When the reaction HfCpCl2* → HfCpCl* + Cl* on Hf/N-terminated HfN(100) is calculated with harmonic transition-state theory on RPBE//rev-vdW-DF2, the log10 of the forward rate constant in s⁻¹ at 200 °C is 6.7, the log10 of the forward rate constant in s⁻¹ at 300 °C is 7.7, the log10 of the forward rate constant in s⁻¹ at 400 °C is 8.3 and the log10 of the reverse rate coefficient in s⁻¹ per surface site at 300 °C, for unit coverages of the reacting species is 6.3. We ran harmonic transition-state theory on optB88-vdW//rev-vdW-DF2 on the step in which adsorbed CHCCHCCHO and adsorbed O react to give adsorbed CHCCHCCO and adsorbed OH on Rh(100) (remark: the same calculation in rev-vdW-DF2 missed its lab check on barriers) and found that its log10 of the site-normalized forward rate constant in s⁻¹ at unit coverages, 200 °C is 0.7, its log10 of the site-normalized forward rate constant in s⁻¹ at unit coverages, 300 °C is 2.9, its log10 of the site-normalized forward rate constant in s⁻¹ at unit coverages, 400 °C is 4.5 and its log10 of the reverse rate coefficient in s⁻¹ per surface site at 300 °C, for unit coverages of the reacting species is 2.0. When the reaction Ni(cyclo[C(CHCH3)CHCHCHCH])(EtCp)* → Ni(EtCp)* + cyclo[C(CHCH3)CHCHCHCH]* on Ni-terminated δ-Ni2Si(100) (axes b < a < c) is calculated with harmonic transition-state theory on RPBE//rev-vdW-DF2 (remark: an adsorbate's ring lies on the surface, and has nearly left its metal; the saddle has no imaginary mode on a rigid slab; the barrier may be too low, as DFT didn't follow the whole path), the log10 of the forward rate constant in s⁻¹ at 200 °C is 5.6, the log10 of the forward rate constant in s⁻¹ at 300 °C is 6.8 and the log10 of the forward rate constant in s⁻¹ at 400 °C is 7.7. When CHCC* → CCC* + H* on Co/Si-terminated CoSi$_{2}$(110) is calculated with harmonic transition-state theory on optB88-vdW//rev-vdW-DF2 (remark: the same calculation in rev-vdW-DF2 missed its lab check on barriers), the log10 of the forward rate constant in s⁻¹ at 200 °C is -1.0, the log10 of the forward rate constant in s⁻¹ at 300 °C is 1.6, the log10 of the forward rate constant in s⁻¹ at 400 °C is 3.4 and the log10 of the reverse rate coefficient in s⁻¹ per surface site at 300 °C, for unit coverages of the reacting species is 8.3.